Calculated properties

## Cu2Zn3 (space group P-3m1)
DFT-r2SCAN results
bulk resistivity at room temperature: 9.6 μΩ cm
observed: Cu0.4Zn0.6 (alloy, γ, I-43m): resistivity 12 μΩ cm (298 K, approximate, read from composition curve)